Computed values

| formula | space group | system | theory | result |
|---|---|---|---|---|
| K2AuP | Cmcm | - | HSE06 with spin–orbit coupling | thermopower S (undoped, a direction, 900 K) -757 μV/K; S$_b$ (undoped, 900 K) -393 μV/K; Seebeck coefficient S$_c$ of the undoped material at 900 K -721 μV/K |
| tetragonal Cu$_2$InAlSe$_4$ | I-42m | at 300 K | r²SCAN | median phonon mean free path for heat conduction 230 nm; median group velocity of heat-carrying phonons 2.3 km/s; thermal-conductivity-weighted median phonon lifetime 85 ps |